| crystal | case | method | length of the new B-Si bond in the product [Å] | length of the new Cl-Si bond in the product [Å] |
|---|---|---|---|---|
| H-terminated Si(110) except at the reaction site | reaction BCl3(g) → BCl2* + Cl* (dissociative adsorption) at two top atoms that face each other across a trough (bare Si and bare Si), 1.25 nm² surface cell | r2SCAN+rVV10 | 2.03 | 2.10 |